Calculated properties

- WNi3GeSi3 [Pm]: r²SCAN mean density of states in a window of roughly ±0.2 eV centred on EF 0.407 states/eV per atom